According to DFT-r2SCAN, an In atom (bonded to 7 O at 2.15 to 2.50 Å) in amorphous In-Zn-O with In:Zn = 2:1 (defect-free, quenched sample 4) (remark: such values missed their lab check, which had only other elements; a learned potential made the glass) has a ¹¹⁵In nuclear quadrupole coupling constant (C_Q) of 134 MHz and an asymmetry parameter η of the electric field gradient tensor of 0.54.
According to DFT-r2SCAN, an In atom (neighbours O at 2.07, 2.11, 2.11, 2.21 and 2.47 Å; nearest metal In at 3.05 Å; 2.14 Å from the defect) at an O vacancy (charge +2; the missing O was bonded to 3 In; nearest metals In at 2.1 Å, In at 2.1 Å, In at 2.7 Å, Zn at 3.0 Å and In at 3.8 Å) in amorphous In-Zn-O with In:Zn = 5:1 (remark: such values missed their lab check, which had only other elements; a learned potential made the glass) has a ¹¹⁵In nuclear quadrupole coupling constant (C_Q) of -334 MHz and an asymmetry parameter η of the electric field gradient tensor of 0.78.
At the DFT-r2SCAN level, an In atom (bonded to 5 O; 3.27 Å from the defect) at an O vacancy holding two H (charge 0; as two H on metals; the missing O was bonded to 1 In and 2 Ga; nearest metals Ga at 2.0 Å, Ga at 2.1 Å, In at 2.4 Å, In at 2.9 Å and Ga at 3.6 Å) in amorphous In-Ga-O with In:Ga = 2:1 (remark: such values missed their lab check, which had only other elements; a learned potential made the glass) shows a ¹¹⁵In nuclear quadrupole coupling constant (C_Q) of 206 MHz and an asymmetry parameter η of the electric field gradient tensor of 0.58.